r2SCAN+rVV10 gives cubic NiMnSb(100) on a rock-salt MgO(100) substrate (remark: this method failed a lab check: work of separation) a work of separation of 1.43 J/m².